DFT results

B3LYP-D4/C-PCM with 12 explicit outer waters predicts that [Hf(C<sub>4</sub>H<sub>2</sub>O<sub>4</sub>)(OH)<sub>2</sub>(H<sub>2</sub>O)<sub>5</sub>](aq) (dodecahedral, singlet, ligand bound by 1 carboxyl O; ligand, in any protonation state: maleate) has a mean bond length from Hf to the ligand's carboxyl O of 2.159 Å, a mean bond length from Hf to hydroxide of 2.084 Å, a mean bond length from Hf to water of 2.320 Å, a number of hydrogen bonds donated to the outer waters of 7 and a number of hydrogen bonds accepted from the outer waters of 9.